transition-state theory with Eckart tunneling on ωB97M-V//ωB97X-D3(BJ) run on gas-phase reaction SnH3Cl + H2 → SnH4 + HCl (remark: this method missed its lab check on rates) finished: log10 of the fraction of collisions leading to reaction at 100 °C (high-pressure limit) = -29.5, log10 of the fraction of collisions leading to reaction at 200 °C (high-pressure limit) = -23.9, log10 of the fraction of collisions leading to reaction at 300 °C (high-pressure limit) = -20.2, log10 of the fraction of collisions leading to reaction at 400 °C (high-pressure limit) = -17.6
rev-vdW-DF2 run on otherwise hydrogen-terminated Si(110) surface, band of the wag of BH2 bonded to two Ge (one mode per cell) at the reacting site after the step B2H6(g) → BH3* + BH3(g) (at two bonded surface atoms (bare Ge and bare Ge)), 1.3 nm² cell (remark: not checked against measurements; the product may have lower forms) finished: per-cell infrared absorption intensity for light polarized normal to the surface = 0.1 km/mol
ωB97X-D3(BJ) run on gaseous Fe(CO)4(NMe3), name: tetracarbonyl(trimethylamine)iron finished: shortest center-to-ligand Fe-C distance = 1.783 Å, longest center-to-ligand Fe–C distance = 1.803 Å, interatomic distance d(Fe-N) = 2.133 Å, smallest C–Fe–C valence angle = 90 deg, maximum C-Fe-C angle = 120 deg, narrowest C–Fe–N angle = 90 deg
HSE06-D3(BJ)//r2SCAN+rVV10 run on hydroxylated bixbyite In2O3(111) surface with a bridging OH density of 3.4 nm⁻², reaction O-H* + O-GaEt2* → (O)2GaEt* + C2H6 (later ligand exchange; following O-H* + GaEt3 → O-GaEt2* + C2H6; the grafted Ga is bonded to one O and one OH of the surface), 1.78 nm² cell (remark: r2SCAN+rVV10 missed its lab check on barriers; a lower path may exist) finished: energy barrier = 1.86 eV, barrier for the back reaction of the adsorbed products = 1.30 eV